{"compound": "Zn4O(BO3)2", "space_group": "F4132, cubic", "method": "r2SCAN", "density [g/cm³]": 4.59, "energy above competing phases [meV/atom]": 126, "cohesive energy [eV/atom]": 4.84}
{"compound": "Er-Ni-In compound ErNiIn", "space_group": "P-62m, hexagonal", "method": "r2SCAN", "density [g/cm³]": 9.73, "energy above competing phases [meV/atom]": 6, "states at Fermi level [per eV per atom]": 0.83}
{"compound": "MoCuCd6As16 (molybdenum copper cadmium arsenide)", "space_group": "I222, orthorhombic", "method": "r2SCAN+rVV10", "density [g/cm³]": 5.95, "energy above competing phases [meV/atom]": 138, "cohesive energy [eV/atom]": 2.79}
{"compound": "Mg-Ni-Ga compound MgNiGa", "space_group": "P4/nmm, tetragonal", "method": "PBEsol", "density [g/cm³]": 5.40, "energy above competing phases [meV/atom]": 108, "states at Fermi level [per eV per atom]": 0.63}